First-principles data

## Y2ScInN4 in Pmm2, under uniaxial strain of -1.2% in the [001] direction
r2SCAN meta-GGA results
volume: 13.3 Å³/atom

## RbGaTe2 in I4/mcm
SevenNet-0 (machine-learned potential) results
volume: 35.9 Å³/atom